First-principles data

trigonal ScAlB (P-3m1); r2SCAN; atomic volume: 14.9 Å3/atom
Ni4Al3Si (R3); PBE; calculated bandgap: 0.00 eV
monoclinic Na$_3$LaBr$_6$ (C2); r2SCAN+rVV10; enthalpy of formation: -1.94 eV per atom
rhombohedral NiMnAc$_2$O$_6$ (R-3); r2SCAN+U; maximum local magnetic moment: 2.75 μ_B; net magnetization: 0.48 T
hexagonal LaAuSn (P6$_3$mc); PBEsol; density ρ: 9.97 g/cm3; Fermi-level density of states: 0.11 per eV per atom
hexagonal TiCrGe (P-62m), non-spin-polarized; PBE; enthalpy of formation: -0.35 eV per atom
hexagonal Ba$_2$Mn$_2$Sb$_2$O (P6$_3$/mmc); PBE; density ρ: 5.59 g/cm3; signed distance to the hull of all other phases (positive above): 40 meV per atom; cohesive energy E$_c$: 3.89 eV per atom
hexagonal NiPtGe (P-62m); r2SCAN; magnetization M: 0.00 μB/atom
tetragonal SrB$_3$O$_5$Cl (P-42$_1$m); r2SCAN; density ρ: 3.00 g/cm3; signed distance to the hull of all other phases (positive above): 92 meV per atom; cohesive energy E$_c$: 6.26 eV per atom
Ac4Cu3IrO12 (P-1); HSE06; electronic band gap at the HSE06 level: 1.12 eV
orthorhombic YCo$_3$Ni$_2$ (Cmmm); r2SCAN; maximum local magnetic moment: 1.87 μ_B; net magnetization: 0.78 T; spin polarization ratio at the Fermi energy (absolute value): 65 %; magnetic energy difference ΔE = E$_{other}$ − E$_{FM}$ (lowest-energy other order): 31 meV per magnetic atom
cubic Rb$_4$HgCl$_6$ (Im-3m); HSE06; calculated bandgap: 3.74 eV
orthorhombic Sr$_4$PCl$_5$ (Immm); r2SCAN; calculated bandgap: 2.25 eV
rhombohedral LaCd$_3$Bi$_3$ (R3m); r2SCAN; atomic volume: 33.8 Å3/atom
monoclinic CsTl$_2$LuF$_6$ (P2$_1$/c); PBE; atomic volume: 22.7 Å3/atom
hexagonal Ca$_3$La$_2$Sb$_3$As (P6$_3$/mcm); r2SCAN; atomic volume: 31.9 Å3/atom